Task: estimate the r2SCAN+rVV10 result for a short-circuited metal-insulator-metal stack (metal: Pt(110), insulator: wurtzite Al<sub>0.67</sub>Sc<sub>0.33</sub>N(0001)) (8 cation planes thick, ordered alloy with zigzag chains of the rarer cation, fcc Pt strained to fit the film, abrupt single-domain model, planes counted from the interface that the polarization points away from) (remark: not checked against measurements; the electrode is strained by up to 6.5%).
Answer: out-of-plane polar shift between the cation and anion sublattices at cation layer 7 0.49 Å and out-of-plane polar shift between the cation and anion sublattices at cation layer 8 0.57 Å

Task: estimate the r2SCAN+rVV10 result for the WN(0001)/w-AlN(0001)/WN(0001) junction in short circuit with W termination of both electrodes (8 cation planes thick, NiAs-type WN strained to fit the film, abrupt single-domain model, planes counted from the interface that the polarization points away from) (remark: not checked against measurements).
Answer: out-of-plane polar shift between the cation and anion sublattices at cation layer 7 0.60 Å and out-of-plane polar shift between the cation and anion sublattices at cation layer 8 0.64 Å

Q: What does r2SCAN+rVV10 give for a short-circuited metal-insulator-metal stack (metal: Cu(111), insulator: wurtzite AlN(0001)) (8 cation planes thick, fcc Cu strained to fit the film, abrupt single-domain model, planes counted from the interface that the polarization points away from) (remark: not checked against measurements)?
A: The out-of-plane polar shift between the cation and anion sublattices at cation layer 7 is 0.58 Å and the out-of-plane polar shift between the cation and anion sublattices at cation layer 8 is 0.62 Å.

Q: What does r2SCAN+rVV10 give for a T-phase (P4mm) BaTiO<sub>3</sub> (001) layer between two grounded Ir (001) contacts (17 cation planes thick, ending in BaO, fcc Ir strained to fit the film, abrupt single-domain model, planes counted from the interface that the polarization points away from) (remark: not checked against measurements)?
A: The out-of-plane polar shift between the cation and anion sublattices at cation layer 7 is 0.18 Å, the out-of-plane polar shift between the cation and anion sublattices at cation layer 8 is 0.18 Å, the out-of-plane polar shift between the cation and anion sublattices at cation layer 9 is 0.17 Å, the out-of-plane polar shift between the cation and anion sublattices at cation layer 10 is 0.18 Å, the out-of-plane polar shift between the cation and anion sublattices at cation layer 11 is 0.18 Å and the out-of-plane polar shift between the cation and anion sublattices at cation layer 12 is 0.18 Å.

Task: estimate the r2SCAN+rVV10 result for a T-phase (P4mm) PbTiO<sub>3</sub> (001) layer between two grounded Pt (001) contacts (9 cation planes thick, ending in PbO, fcc Pt strained to fit the film, abrupt single-domain model, planes counted from the interface that the polarization points away from) (remark: not checked against measurements).
Answer: out-of-plane polar shift between the cation and anion sublattices at cation layer 7 0.43 Å, out-of-plane polar shift between the cation and anion sublattices at cation layer 8 0.32 Å and out-of-plane polar shift between the cation and anion sublattices at cation layer 9 0.45 Å

Q: What does r2SCAN+rVV10 give for a shorted capacitor of wurtzite Al0.75Y0.25N (0001) between Cu(111) electrodes (8 cation planes thick, ordered alloy with zigzag chains of the rarer cation, fcc Cu strained to fit the film, abrupt single-domain model, planes counted from the interface that the polarization points away from) (remark: not checked against measurements)?
A: The out-of-plane polar shift between the cation and anion sublattices at cation layer 7 is 0.57 Å and the out-of-plane polar shift between the cation and anion sublattices at cation layer 8 is 0.61 Å.

Q: What does r2SCAN+rVV10 give for a T-phase (P4mm) BaTiO<sub>3</sub> (001) layer between two grounded Pt (001) contacts (13 cation planes thick, ending in TiO2, fcc Pt strained to fit the film, abrupt single-domain model, planes counted from the interface that the polarization points away from) (remark: not checked against measurements)?
A: The out-of-plane polar shift between the cation and anion sublattices at cation layer 7 is 0.09 Å, the out-of-plane polar shift between the cation and anion sublattices at cation layer 8 is 0.07 Å, the out-of-plane polar shift between the cation and anion sublattices at cation layer 9 is 0.08 Å, the out-of-plane polar shift between the cation and anion sublattices at cation layer 10 is 0.06 Å, the out-of-plane polar shift between the cation and anion sublattices at cation layer 11 is 0.07 Å and the out-of-plane polar shift between the cation and anion sublattices at cation layer 12 is 0.05 Å.

Task: estimate the r2SCAN+rVV10 result for a shorted capacitor of tetragonal (P4mm) BaTiO3 (001) between Au(001) electrodes (17 cation planes thick, ending in TiO2, fcc Au strained to fit the film, abrupt single-domain model, planes counted from the interface that the polarization points away from) (remark: not checked against measurements).
Answer: out-of-plane polar shift between the cation and anion sublattices at cation layer 7 0.10 Å, out-of-plane polar shift between the cation and anion sublattices at cation layer 8 0.08 Å, out-of-plane polar shift between the cation and anion sublattices at cation layer 9 0.09 Å, out-of-plane polar shift between the cation and anion sublattices at cation layer 10 0.07 Å, out-of-plane polar shift between the cation and anion sublattices at cation layer 11 0.07 Å and out-of-plane polar shift between the cation and anion sublattices at cation layer 12 0.04 Å

Task: estimate the r2SCAN+rVV10 result for a short-circuited metal-insulator-metal stack (metal: Al(111), insulator: wurtzite Al<sub>0.67</sub>Sc<sub>0.33</sub>N(0001)) (8 cation planes thick, ordered alloy with zigzag chains of the rarer cation, fcc Al strained to fit the film, abrupt single-domain model, planes counted from the interface that the polarization points away from) (remark: not checked against measurements; an electrode reconstructed).
Answer: out-of-plane polar shift between the cation and anion sublattices at cation layer 7 0.50 Å and out-of-plane polar shift between the cation and anion sublattices at cation layer 8 0.55 Å

Task: estimate the r2SCAN+rVV10 result for a short-circuited metal-insulator-metal stack (metal: Al(111), insulator: wurtzite AlN(0001)) (8 cation planes thick, fcc Al strained to fit the film, abrupt single-domain model, planes counted from the interface that the polarization points away from) (remark: not checked against measurements; an electrode reconstructed).
Answer: out-of-plane polar shift between the cation and anion sublattices at cation layer 7 0.59 Å and out-of-plane polar shift between the cation and anion sublattices at cation layer 8 0.62 Å

Task: estimate the r2SCAN+rVV10 result for FE BaTiO<sub>3</sub> (tetragonal, P4mm, (001) orientation) between the Co-terminated faces of two CoAl(001) electrodes shorted together (17 cation planes thick, ending in TiO2, CsCl-type CoAl strained to fit the film, abrupt single-domain model, planes counted from the interface that the polarization points away from) (remark: not checked against measurements).
Answer: out-of-plane polar shift between the cation and anion sublattices at cation layer 7 0.12 Å, out-of-plane polar shift between the cation and anion sublattices at cation layer 8 0.10 Å, out-of-plane polar shift between the cation and anion sublattices at cation layer 9 0.12 Å, out-of-plane polar shift between the cation and anion sublattices at cation layer 10 0.10 Å, out-of-plane polar shift between the cation and anion sublattices at cation layer 11 0.12 Å and out-of-plane polar shift between the cation and anion sublattices at cation layer 12 0.10 Å